Simulation summary

Al hopping along the coincidence-site interface of Cu(111) with Si-terminated cubic 3C-SiC(111), matched at 13:9 surface cells, rotated by 13.9°, SiC strained by -1.4% and -1.4% | DFT-r2SCAN (remark: this method missed its lab check; an idealized interface) | vacancy-mediated migration barrier of substitutional Al on Cu sites along [-101], as an Al–vacancy pair 0.84 eV | vacancy-mediated migration barrier of substitutional Al on Cu sites along [1-21], as an Al–vacancy pair 0.84 eV